DFT results

1. Pu in #194: r²SCAN ρλ along the worst axis 20.6 ×10⁻¹⁶ Ω m²
2. CaZr₂Pd₃ in #123: r²SCAN ρλ along the worst axis 24.4 ×10⁻¹⁶ Ω m²
3. La₃Fe₂Ga₃ in #12: r²SCAN ρλ along the worst axis 27.5 ×10⁻¹⁶ Ω m², spin polarization of the current 9 %
4. La2Ni9In in Cmmm: r²SCAN ρλ along the worst axis 20.0 ×10⁻¹⁶ Ω m², spin polarization of the current 17 %
5. Mg₃Ni₇As₄ in #12: r²SCAN ρλ along the worst axis 28.7 ×10⁻¹⁶ Ω m²
6. Fe₅NiPt₆ in #65: r²SCAN ρλ along the worst axis 16.1 ×10⁻¹⁶ Ω m², spin polarization of the current 78 %
7. Sr₂GaBiAs in #11: r2SCAN+rVV10 ρλ along the worst axis 431 ×10⁻¹⁶ Ω m²
8. LaAuGe2 in Cmcm: r²SCAN ρλ along the worst axis 35.7 ×10⁻¹⁶ Ω m²